First-principles data

Si3N4 on the polar faces of GaN, model's 9 N atoms bonded to two Si and one Ga in the amorphous Si3N4 in a stack
functional: PBEsol on HSE06 geometries
remark: atoms' shifts narrowly missed their lab check; one small model of the interface; includes this model's interface dipole
site-averaged N 1s XPS binding energy shift from the mean peak position inside the GaN (initial-state approximation): -0.94 eV
min. initial-state N 1s CLS (vs. GaN interior average): -1.18 eV
maximum nitrogen 1s binding-energy shift neglecting final-state relaxation, relative to the GaN-interior mean: -0.57 eV

Al2O3 film on the Al0.25Ga0.75N(0001) substrate, model's 16 N atoms bonded to four Ga in the Al0.25Ga0.75N in a stack
functional: PBEsol on HSE06 geometries
remark: atoms' shifts narrowly missed their lab check; one small model of the interface; the glass has partly ordered
site-averaged N 1s XPS binding energy shift from the mean peak position inside the Al0.25Ga0.75N (initial-state approximation): 0.18 eV
min. initial-state N 1s CLS (vs. Al0.25Ga0.75N interior average): 0.10 eV
maximum nitrogen 1s binding-energy shift neglecting final-state relaxation, relative to the Al0.25Ga0.75N-interior mean: 0.32 eV

amorphous SiO2 between TiN(001) electrodes with 1.7 more O per nm², model's 24 N atoms bonded to five Ti in the electrode in a stack
functional: PBEsol on r2SCAN geometries
remark: atoms' shifts narrowly missed their lab check; one small model of the interface
mean initial-state N 1s BE shift vs. the mean BE inside the electrode: -0.47 eV
min. initial-state N 1s BE shift vs. the mean BE inside the electrode: -0.66 eV
maximum initial-state ΔEB(N 1s) relative to the mean EB inside the electrode: -0.33 eV

TaN(001)/a-HfO2/TaN(001) stack with 4.8 extra O atoms per nm², model's 37 N atoms bonded to six Ta in the electrode in a stack
functional: PBEsol on r2SCAN geometries
remark: atoms' shifts narrowly missed their lab check; one small model of the interface; the stack has a lower, rebuilt form
mean initial-state N 1s BE shift vs. the mean BE inside the electrode: 0.03 eV
min. initial-state N 1s BE shift vs. the mean BE inside the electrode: -0.23 eV
maximum initial-state ΔEB(N 1s) relative to the mean EB inside the electrode: 0.26 eV

TiN(001)/HfO2(010)/TiN(001) heterostructure with HfO2 in the monoclinic phase, model's 12 N atoms bonded to five Ti and one Hf in the electrode in a stack
functional: PBEsol on r2SCAN geometries
remark: atoms' shifts narrowly missed their lab check; one small model of the interface; the stack has a lower, rebuilt form
mean initial-state N 1s BE shift vs. the mean BE inside the electrode: -0.03 eV
min. initial-state N 1s BE shift vs. the mean BE inside the electrode: -0.20 eV
maximum initial-state ΔEB(N 1s) relative to the mean EB inside the electrode: 0.12 eV

TiN(001)/a-Al2O3/TiN(001) stack, model's 14 N atoms bonded to five Ti and one Al in the electrode in a stack
functional: PBEsol on r2SCAN geometries
remark: atoms' shifts narrowly missed their lab check; one small model of the interface; the stack has a lower, rebuilt form
mean initial-state N 1s BE shift vs. the mean BE inside the electrode: -0.19 eV
min. initial-state N 1s BE shift vs. the mean BE inside the electrode: -0.33 eV
maximum initial-state ΔEB(N 1s) relative to the mean EB inside the electrode: 0.01 eV

HfO2 film on the GaN(0001) substrate, model's 12 N atoms bonded to three Ga and one Hf in the GaN in a stack
functional: PBEsol on HSE06 geometries
remark: atoms' shifts narrowly missed their lab check; one small model of the interface
site-averaged N 1s XPS binding energy shift from the mean peak position inside the GaN (initial-state approximation): -0.27 eV
min. initial-state N 1s CLS (vs. GaN interior average): -0.52 eV
maximum nitrogen 1s binding-energy shift neglecting final-state relaxation, relative to the GaN-interior mean: -0.04 eV

monoclinic ZrO2(010) between TiN(001) electrodes, model's 11 N atoms bonded to five Ti in the electrode in a stack
functional: PBEsol on r2SCAN geometries
remark: atoms' shifts narrowly missed their lab check; one small model of the interface; the stack has a lower, rebuilt form; the stack's own moments are left out
mean initial-state N 1s BE shift vs. the mean BE inside the electrode: -0.33 eV
min. initial-state N 1s BE shift vs. the mean BE inside the electrode: -0.37 eV
maximum initial-state ΔEB(N 1s) relative to the mean EB inside the electrode: -0.21 eV